First-principles data

cleavage of the Si–Si bond in the Si cluster model SiH2(SiH3)-SiH3 by HF in water, plus 3 explicit H2O, etchant conc. 1 M, proceeding associatively on a path other than the lowest found; DLPNO-CCSD(T)/CBS//B3LYP-D4 plus ωB97M-V/SMD solvation (remark: this method missed its lab check); largest free energy barrier at 25 °C measured from the reactants or any preceding minimum 119.7 kJ/mol
CH4 adsorbed on Si(111)-(1×1)-Cl with monolayer Cl termination of the top Si atoms, non-dissociative adsorption, θ = 0.87 nm⁻²; r2SCAN+rVV10 (remark: not checked against measurements); adsorption energy (negative if bound) -0.10 eV
cubic Laves phase Al2Y, grain-boundary-free, perfectly rough surfaces (p = 0), orientationally averaged; PBEsol + a Boltzmann size-effect model (remark: not checked against measurements; its bulk resistivity comes from a calculation that missed its lab check); square-wire resistivity at 295 K and 5 nm linewidth 70.7 μΩ-cm; square-wire resistivity at 295 K and 10 nm linewidth 52.2 μΩ-cm; square-wire resistivity at 295 K and 20 nm linewidth 42.8 μΩ-cm; square-wire resistivity at 295 K and 50 nm linewidth 37.5 μΩ-cm
Ga0.75Sc0.25N (wurtzite), Y content 4.17% of cation sites, zero stress, one Ga34Sc12Y2N48 special quasirandom structure (SQS); r2SCAN+rVV10 (remark: not checked against measurements); piezoelectrically stiffened longitudinal sound velocity along the c axis 7.14 km/s
gaseous TiCl3(OEt), name: trichloro(ethoxo)titanium; ωB97M-V without VV10//ωB97X-D3(BJ); magnitude of the dipole moment 3.98 D
attack of HF2⁻, accompanied by NH4⁺, that cleaves the Si–O bond of Si(OSiH3)2(OH)-OSiH3 (a molecular model of SiO2) in water, reactants plus 3 explicit H2O, preformed etchant complex conc. 1 M, associative mechanism; ωB97M-V/SMD//B3LYP-D4 (remark: this method missed its lab check); ΔE_elec of the product complex vs. separated reactants -49.2 kJ/mol
wurtzite AlN with Gd on 16.7% of the cation sites, (0001) film at -3% biaxial strain, one quasi-random Al40Gd8N48 cell, single domain; r2SCAN+rVV10; clamped-ion piezoelectric stress constant e33 -0.69 C m⁻²; internal-strain term of e33 1.69 C m⁻²; unrelaxed-ion elastic constant C33 455 GPa
cubic Nb (#229), Sc on a lattice site; r2SCAN + defect scattering theory; residual resistivity per atomic percent in the dilute limit 2.46 μΩ cm per at.%
AlAs, Zr substituting for Al, q = +1; hybrid DFT (HSE06); isotropic on-site force constant of Zr 13.1 eV/Å²
rhombohedral ZnInGaO4 (#160), Zr substituting for In, using elemental reference phases for the atomic chemical potentials; hybrid DFT (HSE06) (remark: a hybrid suits this metal reservoir poorly; not checked against measurements); formation energy ΔEf with the Fermi level at the center of the bandgap -6.10 eV; equilibrium charge state for a mid-gap Fermi level 1 e; E_form at the VBM (q = +1) -7.62 eV
amorphous mixed oxide of indium, gallium and zinc in the atomic proportions 5:1:3, O atom (neighbours Zn at 1.96 Å (which has 4 O), Zn at 2.02 Å (5 O), In at 2.13 Å (6 O), In at 2.16 Å (6 O)), no defects, quench #2; r2SCAN ΔSCF (remark: not checked against measurements; a learned potential made the glass); core-electron binding energy shift ΔCEBE of O 1s from the O mean in the defect-free film -0.11 eV
OH-terminated amorphous SiO2 (4.1 OH nm⁻²), reaction O-[C3H9Si]* + Ru(EtCp)2 → O-Ru(EtCp)* + [C3H9Si]EtCp (Ru(EtCp)2 = bis(ethylcyclopentadienyl)ruthenium) at a full inhibitor layer of (diethylamino)trimethylsilane (bound by SiMe3(NEt2) + H* → SiC3H9* + C4H11N; 2.8 per nm²), lateral cell area: 1.45 nm²; HSE06-D3(BJ)//r2SCAN+rVV10 (remark: not checked against measurements; a structure isn't fully relaxed; from a constrained structure, not a true saddle; one patch of a glass that a learned potential made; the slab has a lower form); apparent barrier (transition state vs. separated reactants) 2.27 eV; transition-state energy relative to the adsorbed state 2.92 eV
amorphous mixed oxide of indium, gallium and zinc in the atomic proportions 2:1:1, O atom (bonded to 1 In, 1 Ga and 2 Zn; 2.70 Å from the defect) at interstitial H (charge -1; as a hydroxyl; nearest metals Zn at 2.1 Å, Zn at 2.3 Å, Ga at 2.3 Å, In at 2.7 Å and In at 3.0 Å); LAK on r2SCAN geometries (remark: such values missed their lab check; a learned potential made the glass; it may ionize in a larger cell; metals trap two of the electrons, and in HSE06 such forms are almost never as stable as charge +1; the sign means little, as η is near 1); ¹⁷O QCC (C_Q) 2.66 MHz
a-HfO2/ML-MoS2, Hf atom (bonded to 6 O at 1.98 to 2.28 Å; 2.7 Å from the defect's centre; 2.3 Å into the amorphous HfO2 from the interface) at interstitial H (charge +1; 0.2 Å into the amorphous HfO2 from the interface) in a stack; PBEsol ΔSCF on HSE06+D3(BJ) geometries (remark: atoms' shifts narrowly missed their lab check; one small model of the interface; the frozen core made Hf's shifts 21% too large in test molecules); Hf 4f binding energy shift with respect to the same atom without the defect 0.56 eV; initial-state part of the defect-induced Hf 4f BE shift (same atom, with vs. without the defect) 0.53 eV; contribution of final-state screening to the hafnium 4f XPS shift compared with the same atom without the defect 0.03 eV
gas-phase dissociation SeHEt → SeH + C2H5; ωB97M-V//ωB97X-D3(BJ) (remark: not checked against measurements); dissociation energy at 0 K 2.58 eV
gas-phase ion-pair formation e⁻ + BMe2(OiPr) → BMe(OiPr)⁺ + CH3⁻ + e⁻; PBE0-D3(BJ)//ωB97X-D3(BJ) (remark: not checked against measurements); thermodynamic threshold energy at 0 K 9.80 eV
polar Pca2₁ orthorhombic HfO2, (011) film, equibiaxial strain 0% (tensile positive); DFT (r2SCAN) (remark: not checked against measurements); calculated bandgap 4.98 eV
interstitial N at the coincidence interface of Al-terminated θ-CuAl2(001) with two sheets of graphene, 1 solute per 1.08 nm², 3:20 surface-cell coincidence, twist 15°, graphene strain 3.5% and -0.4%; r2SCAN+rVV10 (remark: not checked against measurements; an idealized interface, with no sites tried inside the graphene); segregation energy of the most favorable segregation site, with respect to an interstitial site in bulk CuAl2 (negative for binding) 0.09 eV
an adlayer of CN on Al/Rh-terminated RhAl(110), 1.01 nm² cell; optB88-vdW//rev-vdW-DF2 (remark: not checked against measurements); average formation energy ΔE_form per adsorbed species at 1.0 adsorbates/nm², with gaseous CH4, NH3 and H2 as references 2.15 eV; average formation energy ΔE_form per adsorbed species at 3.0 adsorbates/nm², with gaseous CH4, NH3 and H2 as references 2.10 eV; average formation energy ΔE_form per adsorbed species at 4.0 adsorbates/nm², with gaseous CH4, NH3 and H2 as references 2.11 eV; average formation energy ΔE_form per adsorbed species at 5.9 adsorbates/nm², with gaseous CH4, NH3 and H2 as references 2.25 eV; average formation energy ΔE_form per adsorbed species at 7.9 adsorbates/nm², with gaseous CH4, NH3 and H2 as references 2.44 eV; average formation energy ΔE_form per adsorbed species at 15.8 adsorbates/nm², with gaseous CH4, NH3 and H2 as references 4.00 eV
adlayer of CuCp on Cu(111), simulation cell of 1.41 nm² in the surface plane; rev-vdW-DF2; work function at an adsorbate density of 2.8 nm⁻² 4.46 eV; mean Bader charge per adsorbate at 2.8 per nm² -0.11 e; work function at an adsorbate density of 3.5 nm⁻² 4.57 eV; mean Bader charge per adsorbate at 3.5 per nm² -0.09 e; work function at an adsorbate density of 5.0 nm⁻² 4.76 eV; mean Bader charge per adsorbate at 5.0 per nm² -0.07 e
H_i defect in amorphous In-Ga-Zn oxide, cation ratio In:Ga:Zn = 1:3:2, number of atoms: 168, sample index: 1, Fermi level: CBM, reference: ½H2; hybrid DFT (HSE06) (remark: a learned potential made the glass; not checked against measurements); lowest defect formation energy over all sites, charge state +1 -0.77 eV; defect formation energy at the lowest-energy site (q = -1, only the hydride counted for q = -1) 0.40 eV
180° domain wall on (010) in polar orthorhombic (Pca21) ZrO2, polar layers offset by ½ cell, tetragonal pattern unchanged, biaxial strain -3% in the plane normal to the polar axis; DFT (r2SCAN) (remark: not checked against measurements); DW energy 322.8 mJ/m²; domain-wall migration barrier for a one-step shift of the whole wall, with O staying in its cation tetrahedron 24.1 mJ/m²; ΔP across the wall (O staying in its cation tetrahedron) 125.6 μC/cm²
Mn at the (11-23)[1-100] symmetric tilt grain boundary in hcp Ru, substituting for Ru, 1.21 solute atoms per nm²; PBEsol + Landauer transport (remark: the same calculation in r2SCAN missed its lab check on pure metals' clean boundaries; what a magnetic solute adds depends strongly on the functional; may not be converged); spin-up specific resistance 1.30 fΩ m²; spin-down RA product 1.30 fΩ m²
gaseous HfCl3(NH2)⁺, doublet, cation of: amidotrichlorohafnium; ωB97X-D3(BJ); ZPE correction 0.744 eV; min. harmonic vib. freq. 61 cm^-1; highest ν_harm 3520 cm^-1
gas-phase dissociative ionization e⁻ + ZrCl3(NEt2) → ZrCl3⁺ + NEt2 + 2 e⁻; r2SCAN-D4//ωB97X-D3(BJ) (remark: not checked against measurements); thermodynamic threshold energy at 0 K 11.47 eV
(0001) surface of β-Si3N4 bearing 6.0 Si-H bonds and 6.0 NH groups per square nanometer, reaction RuO4 → RuO4(H)* (in which the surface's Si-H bond parts, with what it took from the surface in brackets), at a gas pressure of 10 Pa, in a 1.50 nm² simulation cell; transition-state theory on optB88-vdW//r2SCAN+rVV10 (remark: r2SCAN+rVV10 missed its lab check on sticking probabilities; an electron probably moves on adsorption; the path was followed in a higher electronic state; with estimated vibrations); log k (base 10, k in s⁻¹) for the surface reaction from the adsorbed state at 250 °C 8.9
(501)-oriented cubic RuAl surface (#221), unreconstructed, vicinal to Al-ended (100), lowest-energy edge termination in PBEsol at midway chemical potentials, whose least coordinated atom is Al with 6 neighbours, with 0.5 more Al atoms per period than the crystal and its terraces would have; r2SCAN+rVV10 on rescaled PBEsol geometries (remark: not checked against measurements); workfunction 3.67 eV
Nd substituting for Hf at the 180° domain wall on (010) in ferroelectric orthorhombic (Pca2_1) Hf0.5Zr0.5O2, cations ordered in alternating (001) layers, Pbca-type wall reversing the tetragonal pattern but keeping polar-layer registry, q = -1 defect on the (0, 0, 0) site of the paraelectric parent cell, one per 53 Å² of wall, switching path with O going through the cation plane; HSE06 on r2SCAN+rVV10 geometries (remark: not checked against measurements; uncorrected for its images' field, which can attract the wall); activation energy of the single wall step that crosses the defect, taken in the easier direction 0.915 eV; domain-wall step barrier through the defect, harder direction 0.974 eV; overall DW propagation barrier across the defect site (easier direction) 0.931 eV; overall energy barrier for the domain wall to pass the defect, harder direction 1.001 eV
amorphous In-Ga-O with In:Ga = 3:1, O atom (bonded to 2 In and 2 Ga; 2.89 Å from the defect) at an O vacancy (charge +2; the missing O was bonded to 3 In; nearest metals In at 2.3 Å, In at 2.4 Å, In at 2.5 Å, In at 2.8 Å and Ga at 3.7 Å); DFT (r2SCAN) (remark: not checked against measurements; a learned potential made the glass; without the cell's charged background, about 0.2 eV higher per unit of positive charge; with the core hole its sign may differ); O 1s binding energy shift without final-state effects, relative to the O average in the defect-free film 0.24 eV; initial-state contribution to the O 1s binding energy shift, referenced to the same atom with no defect present 0.13 eV
Ir(111), with a quarter layer of O in fcc hollows (2×2), C atom (bonded to H and 2 C, and to O of the surface) of intact adsorbed benzene, coverage 0.98 per nm²; r2SCAN+rVV10 (remark: a bond of the surface opens); d(C–H) 1.11 angstrom; r(C-C) 1.51 angstrom; distance from adsorbate C to the bonded surface O atom 1.40 angstrom; z coordinate relative to the highest non-hydrogen atom of the slab without adsorbate 1.4 angstrom
Al0.75Sc0.25N (wurtzite), Gd content 8.33% of cation sites, zero stress, one Al32Sc12Gd4N48 special quasirandom structure (SQS); hybrid DFT (HSE06); piezoelectrically stiffened longitudinal sound velocity along the c axis 8.28 km/s
Si–P pair (neutral atoms, isolated), lowest-energy electronic solution found, interaction potential in units of the bare nucleus–nucleus Coulomb energy; scalar-relativistic r2SCAN (remark: not checked against measurements); screening function of the repulsive pair potential at 1.5 Å 0.00136; screening function of the repulsive pair potential at 1.6 Å -0.000157; screening function of the repulsive pair potential at 1.8 Å -0.00188